formula; symmetry; case; method; result
BiPb₂ScO₆; Fm-3m; lattice fixed to that of ScPb₂TaO₆; HSEsol; theoretical minimum direct energy gap 3.679 eV
ordered Cd₀.₈Hg₀.₂Te; R3m; -; Stillinger-Weber (force field); volume 34 A^3/atom
Mg2Ge2N3Cl3; R3; -; AM05; effective mass of electrons 0.40 mₑ
SnFe₃Rb₂F₁₂; R-3m; -; PBE+U; formation enthalpy -2.8 eV atom⁻¹
NaCuO₂ (sodium cuprate(III)); Cmcm; -; GGA-PBEsol; formation enthalpy -1.0 eV atom⁻¹
GaAuCl₄; C2/m; -; PBE+D3(BJ); formation enthalpy -0.7 eV atom⁻¹
Al₂TiLaO₆; I-42m; under 1.5 GPa pressure; HSEsol; magnetization M 0.1 μB/atom
Ni₃Pd₂PtMn₂; Pmm2; -; PET-OMat-S (machine-learned potential); volume 13 A^3/atom